WGeSi in I4mm by optB88-vdW => electronic DOS in a window of about ±0.4 eV centered on the Fermi energy 0.195 states/eV per atom